When a manganese-on-indium substitution (MnIn) in cubic In2O3 (charge 0, spin 2, on the In site with 6 O at a mean 2.19 Å, about C2 symmetry, nucleus: In with 6 O at 2.13 to 2.28 Å, 3.77 Å from the atom with the most spin, mean of 2 alike) is calculated with PBEsol on HSE06 geometries (remark: the isotropic part lacks core polarization), the A_iso(¹¹⁵In) is 20.9 MHz and the ¹¹⁵In dipolar hyperfine coupling T (A∥ = A_iso + 2T) is 0.80 MHz.